SevenNet-0 (machine-learned potential) gives VNi in I4<sub>1</sub>/amd a VRH shear modulus G of 33.00 GPa, an E<sub>VRH</sub> of 93.72 GPa, an E − E(CsCl-type) of -124.9 meV per atom, a polycrystalline Poisson's ratio ν (Hill average) of 0.420, a polycrystalline longitudinal sound velocity of 5.631 km/s and a transverse sound velocity v<sub>t</sub> of the polycrystalline aggregate of 2.094 km/s. MS-B86bl gives Au<sub>2</sub>InBi<sub>2</sub> in P6<sub>3</sub>/mmc a mean density of states in a window of roughly ±0.2 eV centred on E<sub>F</sub> of 0.338 states/eV per atom. TASK predicts that hexagonal Laves phase Mn2Co3Ge in P63/mmc has a mean density of states in a window of roughly ±0.4 eV centred on E<sub>F</sub> of 0.575 states/eV per atom, a spin polarization ratio near the Fermi energy of -50.83 % and a highest spin moment of any atom of 4.023 μ_B. MACE-MPA-0 (machine-learned potential) gives In2Al3NSb4 in R3m a V/N of 28 A^3/atom.